DFT results

r2SCAN meta-GGA run on amorphous Ga2O3, O atom (of a hydroxyl; neighbours Ga at 1.88 Å (which has 5 O), Ga at 1.92 Å (5 O); H at 1.012 Å; 1.01 Å from the defect) at interstitial H (charge -1; as a hydroxyl; nearest metals Ga at 2.0 Å, Ga at 2.5 Å, Ga at 2.5 Å, Ga at 3.1 Å and Ga at 3.7 Å) (remark: not checked against measurements; a learned potential made the glass; metals trap two of the electrons, and in HSE06 such forms are almost never as stable as charge +1; without the cell's charged background, about 0.2 eV higher per unit of positive charge; with the core hole its sign may differ) finished: initial-state oxygen 1s core-electron binding energy minus its mean value in the film without defects = -0.22 eV, initial-state ΔBE(O 1s) vs. the same atom without the defect = 0.42 eV
r2SCAN meta-GGA run on InGaZnO4 quenched into the amorphous state at 3 K ps⁻¹, O atom (bonded to 3 In and 1 Ga; 2.85 Å from the defect) at an O vacancy (charge 0; the missing O was bonded to 2 In, 1 Ga and 1 Zn; nearest metals Zn at 1.5 Å, In at 1.9 Å, Ga at 2.1 Å, In at 3.0 Å and Ga at 3.6 Å) (remark: not checked against measurements; a learned potential made the glass; includes a lasting rearrangement of the glass; with the core hole its sign may differ) finished: initial-state oxygen 1s core-electron binding energy minus its mean value in the film without defects = 0.43 eV, initial-state ΔBE(O 1s) vs. the same atom without the defect = 0.02 eV
r2SCAN meta-GGA run on amorphous indium gallium zinc oxide with an atomic ratio of In:Ga:Zn = 5:1:6, O atom (neighbours Zn at 1.91 Å (which has 4 O), Zn at 1.91 Å (4 O), In at 2.04 Å (5 O)), quenched sample no. 3, free of defects (remark: not checked against measurements; a learned potential made the glass) finished: initial-state oxygen 1s core-electron binding energy minus its mean value in the film without defects = -0.05 eV
r2SCAN meta-GGA run on amorphous In-Zn-O with In:Zn = 2:1, O atom (bonded to 3 In and 1 Zn; 3.87 Å from the defect) at interstitial H (charge +1; as a hydroxyl; nearest metals Zn at 2.4 Å, In at 2.7 Å, In at 2.7 Å, Zn at 2.8 Å and In at 2.9 Å) (remark: not checked against measurements; a learned potential made the glass; includes a lasting rearrangement of the glass; without the cell's charged background, about 0.2 eV higher per unit of positive charge; with the core hole its sign may differ) finished: initial-state oxygen 1s core-electron binding energy minus its mean value in the film without defects = 0.02 eV, initial-state ΔBE(O 1s) vs. the same atom without the defect = -0.17 eV
r2SCAN meta-GGA run on amorphous indium gallium zinc oxide with an atomic ratio of In:Ga:Zn = 3:1:1, O atom (bonded to 2 In, 1 Ga and 1 Zn; 3.96 Å from the defect) at interstitial H (charge -1; as a hydroxyl; nearest metals In at 2.4 Å, In at 2.5 Å, In at 2.9 Å, Ga at 2.9 Å and Ga at 3.3 Å) (remark: not checked against measurements; a learned potential made the glass; metals trap two of the electrons, and in HSE06 such forms are almost never as stable as charge +1; without the cell's charged background, about 0.2 eV higher per unit of positive charge; with the core hole its sign may differ) finished: initial-state oxygen 1s core-electron binding energy minus its mean value in the film without defects = -0.43 eV, initial-state ΔBE(O 1s) vs. the same atom without the defect = -0.01 eV
r2SCAN meta-GGA run on amorphous In-Ga-Zn oxide (In:Ga:Zn = 1:1:2), O atom (bonded to 2 Ga and 1 Zn; 3.19 Å from the defect) at an O vacancy (charge 0; the missing O was bonded to 1 In, 1 Ga and 2 Zn; nearest metals Zn at 1.6 Å, Zn at 1.7 Å, In at 2.1 Å, Ga at 2.9 Å and Ga at 3.7 Å) (remark: not checked against measurements; a learned potential made the glass; includes a lasting rearrangement of the glass; with the core hole its sign may differ) finished: initial-state oxygen 1s core-electron binding energy minus its mean value in the film without defects = -0.41 eV, initial-state ΔBE(O 1s) vs. the same atom without the defect = 0.07 eV
r2SCAN meta-GGA run on amorphous indium gallium zinc oxide with an atomic ratio of In:Ga:Zn = 2:1:2, O atom (bonded to 2 Ga and 2 Zn; 2.77 Å from the defect) at an O vacancy (charge 0; the missing O was bonded to 1 In and 2 Ga; nearest metals Ga at 1.6 Å, Ga at 1.6 Å, In at 2.7 Å, Ga at 3.2 Å and Zn at 3.3 Å) (remark: not checked against measurements; a learned potential made the glass; with the core hole its sign may differ) finished: initial-state oxygen 1s core-electron binding energy minus its mean value in the film without defects = -0.02 eV, initial-state ΔBE(O 1s) vs. the same atom without the defect = -0.18 eV
r2SCAN meta-GGA run on amorphous indium gallium zinc oxide with an atomic ratio of In:Ga:Zn = 1:3:2, O atom (bonded to 2 Ga and 1 Zn; 3.31 Å from the defect) at interstitial H (charge -1; as a hydroxyl; nearest metals Ga at 2.3 Å, Zn at 2.5 Å, Ga at 2.8 Å, Zn at 2.8 Å and Ga at 2.9 Å) (remark: not checked against measurements; a learned potential made the glass; metals trap two of the electrons, and in HSE06 such forms are almost never as stable as charge +1; without the cell's charged background, about 0.2 eV higher per unit of positive charge; with the core hole its sign may differ) finished: initial-state oxygen 1s core-electron binding energy minus its mean value in the film without defects = 0.00 eV, initial-state ΔBE(O 1s) vs. the same atom without the defect = -0.36 eV
r2SCAN meta-GGA run on amorphous indium gallium zinc oxide with an atomic ratio of In:Ga:Zn = 1:3:6, O atom (bonded to 2 Ga and 2 Zn; 3.00 Å from the defect) at an O vacancy (charge 0; the missing O was bonded to 1 In, 2 Ga and 1 Zn; nearest metals Ga at 1.6 Å, Ga at 1.7 Å, Zn at 1.8 Å, In at 2.8 Å and Ga at 3.2 Å) (remark: not checked against measurements; a learned potential made the glass; with the core hole its sign may differ) finished: initial-state oxygen 1s core-electron binding energy minus its mean value in the film without defects = 0.33 eV, initial-state ΔBE(O 1s) vs. the same atom without the defect = 0.02 eV
r2SCAN meta-GGA run on amorphous indium gallium zinc oxide with an atomic ratio of In:Ga:Zn = 4:2:3, O atom (bonded to 2 In, 1 Ga and 1 Zn; 3.08 Å from the defect) at an O vacancy (charge 0; the missing O was bonded to 1 In, 1 Ga and 2 Zn; nearest metals Ga at 1.7 Å, Zn at 1.9 Å, Zn at 2.0 Å, In at 2.9 Å and Ga at 3.2 Å) (remark: not checked against measurements; a learned potential made the glass; with the core hole its sign may differ) finished: initial-state oxygen 1s core-electron binding energy minus its mean value in the film without defects = 0.29 eV, initial-state ΔBE(O 1s) vs. the same atom without the defect = -0.18 eV
r2SCAN meta-GGA run on amorphous indium gallium zinc oxide with an atomic ratio of In:Ga:Zn = 4:1:1, O atom (bonded to 3 In and 1 Ga; 3.92 Å from the defect) at an O vacancy holding one H (charge -1; as H on metal; the missing O was bonded to 3 In and 1 Ga; nearest metals In at 1.6 Å, In at 1.7 Å, In at 2.5 Å, In at 3.3 Å and In at 3.4 Å) (remark: not checked against measurements; a learned potential made the glass; it may ionize in a larger cell; metals trap two of the electrons, and in HSE06 such forms are almost never as stable as charge +1; without the cell's charged background, about 0.2 eV higher per unit of positive charge; with the core hole its sign may differ) finished: initial-state oxygen 1s core-electron binding energy minus its mean value in the film without defects = 0.21 eV, initial-state ΔBE(O 1s) vs. the same atom without the defect = 0.16 eV
r2SCAN meta-GGA run on amorphous indium gallium zinc oxide with an atomic ratio of In:Ga:Zn = 1:2:1, O atom (bonded to 2 Ga and 2 Zn; 2.39 Å from the defect) at an O vacancy holding one H (charge +1; as H on metal; the missing O was bonded to 1 In, 1 Ga and 1 Zn; nearest metals Ga at 1.8 Å, In at 2.1 Å, Zn at 2.5 Å, Ga at 2.8 Å and Zn at 3.4 Å) (remark: not checked against measurements; a learned potential made the glass; without the cell's charged background, about 0.2 eV higher per unit of positive charge; with the core hole its sign may differ) finished: initial-state oxygen 1s core-electron binding energy minus its mean value in the film without defects = -0.08 eV, initial-state ΔBE(O 1s) vs. the same atom without the defect = 0.28 eV
r2SCAN meta-GGA run on amorphous In-Ga-O with In:Ga = 2:1, O atom (bonded to 2 In and 1 Ga; 3.49 Å from the defect) at interstitial H (charge -1; as H on metal; nearest metals In at 1.9 Å, In at 2.0 Å, In at 2.4 Å, Ga at 2.7 Å and Ga at 3.2 Å) (remark: not checked against measurements; a learned potential made the glass; usually not the lowest form at this charge; without the cell's charged background, about 0.2 eV higher per unit of positive charge; with the core hole its sign may differ) finished: initial-state oxygen 1s core-electron binding energy minus its mean value in the film without defects = -0.17 eV, initial-state ΔBE(O 1s) vs. the same atom without the defect = -0.03 eV
r2SCAN meta-GGA run on amorphous In-Ga-O with In:Ga = 1:1, O atom (bonded to 1 In and 2 Ga; 3.80 Å from the defect) at interstitial H (charge -1; as H on metal; nearest metals Ga at 1.6 Å, Ga at 2.5 Å, Ga at 2.5 Å, In at 2.9 Å and Ga at 3.2 Å) (remark: not checked against measurements; a learned potential made the glass; usually not the lowest form at this charge; without the cell's charged background, about 0.2 eV higher per unit of positive charge; with the core hole its sign may differ) finished: initial-state oxygen 1s core-electron binding energy minus its mean value in the film without defects = -0.24 eV, initial-state ΔBE(O 1s) vs. the same atom without the defect = 0.11 eV
r2SCAN meta-GGA run on amorphous In-Zn-O with In:Zn = 1:1, O atom (bonded to 1 In and 2 Zn; 3.63 Å from the defect) at an O vacancy (charge +2; the missing O was bonded to 1 In and 3 Zn; nearest metals Zn at 1.9 Å, In at 2.1 Å, Zn at 2.2 Å, Zn at 3.1 Å and Zn at 3.2 Å) (remark: not checked against measurements; a learned potential made the glass; without the cell's charged background, about 0.2 eV higher per unit of positive charge; with the core hole its sign may differ) finished: initial-state oxygen 1s core-electron binding energy minus its mean value in the film without defects = -0.61 eV, initial-state ΔBE(O 1s) vs. the same atom without the defect = -0.09 eV
r2SCAN meta-GGA run on amorphous indium gallium zinc oxide with an atomic ratio of In:Ga:Zn = 5:1:3, O atom (bonded to 1 In, 1 Ga and 2 Zn; 3.62 Å from the defect) at an O vacancy holding two H (charge 0; as two H on metals; the missing O was bonded to 3 In and 1 Zn; nearest metals In at 2.0 Å, In at 2.5 Å, Zn at 2.5 Å, In at 2.7 Å and In at 2.8 Å) (remark: not checked against measurements; a learned potential made the glass; includes a lasting rearrangement of the glass; with the core hole its sign may differ) finished: initial-state oxygen 1s core-electron binding energy minus its mean value in the film without defects = 0.24 eV, initial-state ΔBE(O 1s) vs. the same atom without the defect = 0.46 eV
r2SCAN meta-GGA run on amorphous indium gallium zinc oxide with an atomic ratio of In:Ga:Zn = 10:1:1, O atom (neighbours Ga at 1.90 Å (which has 4 O), In at 2.09 Å (5 O), In at 2.29 Å (6 O), In at 2.29 Å (4 O); 2.69 Å from the defect) at an O vacancy (charge 0; the missing O was bonded to 3 In; nearest metals In at 2.0 Å, In at 2.1 Å, In at 2.3 Å, In at 2.9 Å and Zn at 3.2 Å) (remark: not checked against measurements; a learned potential made the glass; it may ionize in a larger cell; with the core hole its sign may differ) finished: initial-state oxygen 1s core-electron binding energy minus its mean value in the film without defects = 0.76 eV, initial-state ΔBE(O 1s) vs. the same atom without the defect = 0.29 eV
r2SCAN meta-GGA run on amorphous In-Ga-O with In:Ga = 1:2, O atom (bonded to 1 In and 2 Ga; to 1 In and 3 Ga without the defect; 2.09 Å from the defect) at an O vacancy (charge +2; the missing O was bonded to 1 In and 2 Ga; nearest metals Ga at 2.1 Å, In at 2.1 Å, Ga at 2.2 Å, Ga at 2.6 Å and Ga at 3.4 Å) (remark: not checked against measurements; a learned potential made the glass; includes a lasting rearrangement of the glass; without the cell's charged background, about 0.2 eV higher per unit of positive charge; with the core hole its sign may differ) finished: initial-state oxygen 1s core-electron binding energy minus its mean value in the film without defects = 1.08 eV, initial-state ΔBE(O 1s) vs. the same atom without the defect = 0.50 eV